Computed values

LAK on r2SCAN geometries predicts that an O atom (neighbours Ga at 1.84 Å (which has 3 O), Ga at 1.93 Å (5 O), In at 2.14 Å (5 O); 5.65 Å from the defect) at an O vacancy holding one H (charge 0; as H on metal; the missing O was bonded to 1 Ga and 3 Zn; nearest metals Ga at 1.8 Å, Zn at 2.0 Å, Zn at 2.0 Å, Zn at 2.6 Å and In at 3.3 Å) in amorphous oxide with a metal composition of In:Ga:Zn = 1:3:6 (remark: a learned potential made the glass; this form is never the stable one in HSE06) has a net s spin on the atom (in its PAW sphere) of 0.006 electrons and a net p spin on the atom (in its PAW sphere) of 0.081 electrons.
transition-state theory on HSE06-D3(BJ)//r2SCAN+rVV10 with a CCSD(T) cluster correction predicts that the etch step (*O)SiF3 + CF4(g) → *OCF3 + SiF4(g) (CF4 breaking the last Si-O back bond; once the site has reacted with 2 HF) on OH-functionalized amorphous SiO₂ at 4.1 OH/nm² (Si center with bond distances of 1.56, 1.57 and 1.57 Å to F and 1.60 Å to O before reaction, 1.60 Å bond cleaved, 1.45 nm² simulation cell) (remark: r2SCAN+rVV10 missed its lab check on barriers; one patch of a glass that a learned potential made; one site of one small amorphous model; the surface is metastable, as it has a lower form) has a log10 of the rate of crossing the barrier in s⁻¹ (from the gas at 1 Torr, per free site, 25 °C) of -47.8, a log10 of the rate of crossing the barrier in s⁻¹ (from the gas at 1 Torr, per free site, 250 °C) of -26.5, a log10 of the rate of crossing the barrier in s⁻¹ (from the gas at 1 Torr, per free site, 600 °C) of -15.0, a log10 of the rate constant of crossing the barrier in s⁻¹ (from the adsorbed state, 25 °C) of -39.8 and a log10 of the rate constant of crossing the barrier in s⁻¹ (from the adsorbed state, 250 °C) of -17.7.
r2SCAN with semicore states gives an In atom (bonded to 5 O at 2.07 to 2.26 Å) in a-In-Zn-O (cation ratio In:Zn = 5:1) (quenched sample no. 2, free of defects) (remark: such values missed their lab check, which had only other elements; a learned potential made the glass) a quadrupole coupling C_Q of ¹¹⁵In of -213 MHz.
r2SCAN meta-GGA predicts that oxygen vacancy (V_O) in low-density amorphous InGaZnO₄ (ρ = 5.24 g/cm³) (independent structural model 3 with 168 atoms) (remark: a learned potential made the glass; not checked against measurements) has a mean energy over all O sites, relative to the most stable form found (charge +2, each only locally relaxed) of 2.01 eV and a standard deviation of the energy over all O sites (charge +2, each only locally relaxed) of 0.80 eV.
r2SCAN+rVV10 predicts that a free-standing (111) film of 3 cation layers cut from polar orthorhombic (Pca21) ZrO2 (polar axis c, with 1 × (OH⁻ added on the positive face and H⁺ added on the negative face) per 46 Å² cell) (remark: not checked against measurements; sensitive to the arrangement of H; the k-mesh can miss a band edge) has an ionisation energy (polarization's positive face) of 6.53 eV, an ionisation energy (polarization's negative face) of 6.19 eV, an electron affinity (polarization's positive face) of 2.43 eV, an electron affinity (polarization's negative face) of 2.09 eV and a theoretical band gap (counting any surface states) of 4.1 eV.
HSE06 hybrid DFT predicts that RhP3 in Im-3 (r2SCAN structure) (remark: its Fermi surface is small, so slight doping could change this greatly) has a mean Fermi velocity of 4.01 ×10⁵ m/s.
transition-state theory on r2SCAN+rVV10 with RPBE's prefactor gives a single Ru adatom at a B step (with a triangular microfacet) of fcc Co(111) (remark: this method missed its lab check on barriers) a rate per path of hopping along the step's foot (25 °C) of 210000 s⁻¹, a rate per path of hopping along the step's foot (100 °C) of 5.2e+06 s⁻¹, a rate per path of hopping along the step's foot (250 °C) of 2e+08 s⁻¹ and a rate per path of hopping along the step's foot (400 °C) of 1.6e+09 s⁻¹.
transition-state theory on ωB97M(2)//PBE0-D3(BJ) gives the gas-phase reaction Nb(OiPr)5 → Nb(OH)(OiPr)4 + propene (remark: not checked against measurements) a log10 of the high-pressure rate constant in s⁻¹ (200 °C) of -11.8, a log10 of the high-pressure rate constant in s⁻¹ (300 °C) of -7.4 and a log10 of the high-pressure rate constant in s⁻¹ (400 °C) of -4.3.
PBE0-D3(BJ) predicts that the gas-phase reaction BH3 + NH3 → BH2(NH2) + H2 has a magnitude of the transition state's imaginary frequency of 1352 cm-1, a N-H distance in the transition state (breaking bond) of 1.381 Å, a B-H distance in the transition state (breaking bond) of 1.357 Å, a H-H distance in the transition state (forming bond) of 0.992 Å and a B-N distance in the transition state (forming bond) of 1.571 Å.
a mean-field microkinetic model on rev-vdW-DF2 (worse than guessing on published processes) predicts that thermal-mode ALD of TaSi₂, step 1 Ta(CH₃)₃Cl₂, step 2 Si₂Cl₆, step 3 H₂, on the Si-terminated TaSi₂(101̄2) growth surface (doses: 10 Pa for 2 s then 100 Pa for 10 s then 100 Pa for 10 s, with 5 s purges) (remark: this model missed its lab check; the model has no sink for the precursor's carbon, so any that stays limits growth; saturation is unsure, as dense layers rebuild the surface; no growth of TaSi2, with solid C favoured; that may be false, as this functional puts deposition too far uphill) has a net Si growth per cycle (400 °C) of 0.074 atoms/nm² and a net Ta growth per cycle (400 °C) of 0.037 atoms/nm².
DD-r2SCAN predicts that W on Si's site in 4H-SiC in P63mc (on the quasi-cubic site of Si, net spin 0 μB at charge +2 and 1 μB at charge +1) has a transition level above valence band (+2/+1) of 1.13 eV and a transition level below conduction band (+2/+1) of 2.37 eV.
HSE06 on r2SCAN geometries predicts that an O atom (neighbours Ga at 1.81 Å (which has 3 O), In at 2.11 Å (5 O), In at 2.16 Å (7 O); 2.25 Å from the defect) at an O vacancy holding one H (charge 0; as H on metal; the missing O was bonded to 3 In and 1 Ga; nearest metals In at 1.8 Å, In at 2.4 Å, Ga at 2.5 Å, In at 3.5 Å and In at 3.6 Å) in amorphous In-Ga-Zn oxide (In:Ga:Zn = 2:1:1) (remark: a learned potential made the glass; this form is never the stable one in HSE06) has a net s spin on the atom (in its PAW sphere) of 0.005 electrons and a net p spin on the atom (in its PAW sphere) of 0.079 electrons.
HSE06-D3(BJ)//r2SCAN+rVV10 gives the reaction [C4H11O3Si]* + Mo(CO)6 → [C4H11O3Si]Mo(CO)5* + CO at a full inhibitor layer of butyltrihydroxysilane (bound by Si(nBu)(OH)3 + NH2* → SiC4H11O3* + NH3; 3.4 per nm²), less one molecule per cell, on amorphous Si₃N₄ with surface densities of 4.3 NH₂ and 4.3 NH per nm² (surface cell area 1.16 nm²) (remark: not checked against measurements; its edge-sharing tetrahedra may be unusually reactive; one patch of a glass that a learned potential made; the reference layer relaxed to a lower form; the separated products may be too high; the slab has a lower form) a reaction energy (from the separated reactants to the separated products) of 0.31 eV.
r2SCAN meta-GGA gives an O atom (bonded to 3 In and 1 Ga at 1.87 to 2.22 Å) in amorphous oxide with a metal composition of In:Ga:Zn = 4:2:3 (quenched sample no. 3, free of defects) (remark: such values missed their lab check; a learned potential made the glass) a quadrupole coupling C_Q of ¹⁷O of -2.11 MHz and a field-gradient asymmetry η of 0.66.
r2SCAN meta-GGA gives an In atom (bonded to 6 O; 3.51 Å from the defect) at interstitial H (charge -1; as a hydroxyl; nearest metals Zn at 2.4 Å, Zn at 2.5 Å, In at 2.6 Å, In at 2.6 Å and In at 3.1 Å) in amorphous oxide with a metal composition of In:Ga:Zn = 5:1:6 (remark: such values missed their lab check, which had only other elements; a learned potential made the glass; it may ionize in a larger cell; metals trap two of the electrons, and in HSE06 such forms are almost never as stable as charge +1; includes a lasting rearrangement of the glass) a quadrupole coupling C_Q of ¹¹⁵In of 163 MHz and a field-gradient asymmetry η of 0.52.
r2SCAN meta-GGA predicts that the (Si_As–Si_Ga) defect complex in GaAs (gallium arsenide) (charge 0, C3v symmetry, local vibrational mode: the highest of 4, shared by the defect's Si and Si) has an isotope shift of the harmonic wavenumber (³⁰Si in place of ²⁸Si at both of the defect's Si) of -15.0 cm-1.
transition-state theory on HSE06-D3(BJ)//r2SCAN+rVV10 gives the reaction Si2Cl6(g) → Si2Cl5* + Cl* (dissociative adsorption; the two halves go to the two atoms of one dimer) at whichever two nearby dimer atoms give the lowest path (bare Si and bare Si) on bare Si(001)-2×1 surface (2.36 nm² supercell) (remark: r2SCAN+rVV10 missed its lab check on barriers; a lower path may exist) a log10 of the rate constant of crossing the barrier in s⁻¹ (from the adsorbed state, 800 °C) of 9.8 and a log10 of the rate constant of crossing the barrier in s⁻¹ (from the adsorbed state, 1000 °C) of 10.2.
HSE06 ΔSCF on r2SCAN+rVV10 geometries predicts that a C atom (bonded to 3 F and C; one of 2 alike) of intact adsorbed hexafluoroacetylacetone (enol) on clean α-Al₂O₃(0001) (surface coverage 0.73 nm⁻²) (remark: not checked against measurements; at best metastable, as a reacted form is lower; a bond of the surface opens; less sure, as electrons probably drifted into a level that the hole pulls down) has a core-level C 1s binding-energy shift (relative to C bonded to 3 F and C in gaseous Hhfac, 1.32, 1.34, 1.35 and 1.54 Å from its heavy neighbours) of -0.74 eV.
r2SCAN meta-GGA predicts that wz-AlN with Hf and compensating vacancies on 6.25% and 2.08% of the cation lattice sites, respectively ((0001) film, in-plane biaxial strain +3%, a single quasi-random Al₄₄Hf₃N₄₈ configuration) (remark: the same calculation in r2SCAN+rVV10 missed its lab check) has an electromechanical coupling kt² of 20.7 %.
DD-RSH-CAM predicts that Au on Mg's site in MgO in Fm-3m (remark: spin-orbit coupling matters here, and is left out; less sure for a partly filled d or f shell; the host's gap may be too wide; this method missed its lab check) has a transition level above valence band (0/-1) of 4.65 eV, a transition level below conduction band (0/-1) of 3.88 eV, a transition level above valence band (-1/-2) of 8.15 eV and a transition level below conduction band (-1/-2) of 0.37 eV.
HSE06 + Boltzmann transport with a constant relaxation time gives half-Heusler MgPdSb in F4̄3m, no. 216 (at the r2SCAN equilibrium geometry) (remark: the same calculation in r2SCAN missed its lab check on Hall coefficients for a constant mean free path) an ordinary weak-field Hall coefficient at 295 K (negative if electron-like) of 1.70 ×10⁻¹⁰ m³/C.
PBEsol ΔSCF on r2SCAN+rVV10 geometries predicts that a surface Hf atom (bonded to 6 O, and to Cl of the adsorbate; 1.6 Å below the adsorbate-free surface's top heavy atom; one of 2 alike) beside the adsorbed product of the step O-H* + Si(nPr)Cl3 → O-Si(nPr)Cl2* + HCl on hydroxylated monoclinic HfO2(-111), with 2.3 terminal OH and 2.3 bridging OH per nm² (coverage 0.76 per nm²) (remark: its lab check passed, but had no case like this; its calibration, in a metal, may not carry over; the product may have lower forms; less sure for a transition metal in a compound) has a core-level Hf 4f7/2 binding energy (from the vacuum level of the adsorbate-free surface, calibrated to one measured line) of 21.17 eV.
scalar-relativistic r2SCAN predicts that an isolated neutral Na–I atom pair (unrestricted formalism, lowest electronic state obtained) has an expectation value of S² (0.5 Å apart) of 2.01, an expectation value of S² (0.6 Å apart) of 0.00, an expectation value of S² (0.7 Å apart) of 0.00, an expectation value of S² (0.8 Å apart) of 0.00, an expectation value of S² (0.9 Å apart) of 0.00 and an expectation value of S² (1 Å apart) of 0.00.
HSE06 on r2SCAN+rVV10 geometries gives a rock-salt MgO supercell with 1 of its 16 Mg atoms replaced by Be ((001) film coherently strained to TiN, space group Cm) (remark: not checked against measurements) a theoretical band gap of 6.3 eV.
HSE06 on r2SCAN geometries predicts that an O atom (bonded to 1 In and 2 Ga; 3.31 Å from the defect) at an O vacancy (charge +2; the missing O was bonded to 2 In and 2 Ga; nearest metals Ga at 2.2 Å, In at 2.6 Å, In at 2.7 Å, Ga at 2.7 Å and Ga at 3.4 Å) in amorphous In-Ga oxide (In:Ga = 2:1) (remark: such values missed their lab check; a learned potential made the glass) has a quadrupole coupling C_Q of ¹⁷O of 4.23 MHz.
r2SCAN meta-GGA predicts that the (21-31) twin boundary in AlB2-type TiB2 (remark: not checked against measurements) has a work of separation to the crystal's plain, relaxed faces of 5.10 J/m² and a work of cleaving the perfect crystal on the boundary's planes of 8.04 J/m².
HSE06 on r2SCAN+rVV10 geometries gives an anatase TiO₂ supercell of 8 formula units with 1 In substituting for Ti and 1 Cl for O (lowest-energy configuration found, zero stress, space group P1) (remark: not checked against measurements; functionals give different forms of the anatase cell) a theoretical band gap of 4.0 eV.
DFT (PBEsol) gives a SrTiO₃/CaHfO₃ superlattice (perovskite structure, (001) orientation) (repeating sequence of 1 then 1 cation planes, unstressed cell) (remark: not checked against measurements) an energy relative to 0.5 perovskite SrTiO3 + 0.5 perovskite CaHfO3 of 124.4 meV per formula unit.
HSE06 ΔSCF on r2SCAN geometries gives an In atom (neighbours O at 2.12, 2.15, 2.16, 2.21 and 2.31 Å; H at 1.88 Å; nearest metal In at 3.02 Å; 1.88 Å from the defect) at an O vacancy holding two H (charge 0; as two H on metals; the missing O was bonded to 3 In and 1 Zn; nearest metals In at 1.9 Å, In at 2.5 Å, In at 2.5 Å, Zn at 2.6 Å and In at 3.6 Å) in amorphous In-Ga-Zn oxide (In:Ga:Zn = 5:1:3) (remark: not checked against measurements; a learned potential made the glass) a core-level In 3d binding-energy shift (relative to its element's mean in the defect-free film) of -0.64 eV.
RPBE//rev-vdW-DF2 gives the reaction Ni(acac)2* → Ni(acac)* + acac* on Si-terminated NiSi2(111) (acac: acetylacetonate) (remark: no saddle, and the path may rise further) an energy of the proposed path's top relative to the gas-phase reactant of 0.70 eV.
HSE06 on r2SCAN+rVV10 geometries predicts that polar orthorhombic (Pca21) ZrO2 with Y on 12.5% of the cation sites and Nb on 12.5% of the cation sites (stress-free, one quasi-random Zr24Y4Nb4O64 cell, uniform polarization reversal with the polar and spacer layers swapping roles) (remark: not checked against measurements) has a switching barrier of 19.7 meV per formula unit.
r2SCAN meta-GGA gives (Sc, F)-codoped Pbcn HfO₂ with 12.5% of the cations replaced by Sc and 6.25% of the anions by F (stress-free, Hf₂₈Sc₄O₆₀F₄ SQS supercell, one configuration) (remark: not checked against measurements) a shortest edge of the pseudocubic cell of 4.904 Å, a middle edge of the pseudocubic cell of 5.230 Å and a longest edge of the pseudocubic cell of 5.738 Å.